Simulation summary

| Compound | Case | Functional | Remark | Areal density of W-O bonds from electrode to oxide [per nm²] | Mean length of W-O bonds from electrode to oxide [Å] |
|---|---|---|---|---|---|
| stack of orthorhombic Hf0.5Zr0.5O2 between W(001) electrodes with 6.0 more O per nm² | interface #1 | r2SCAN | one small model of the interface | 18.0 | 2.12 |
| stack of monoclinic HfO2(010) between W(110) electrodes with 5.6 more O per nm² | interface #2 | r2SCAN | one small model of the interface | 23.4 | 2.15 |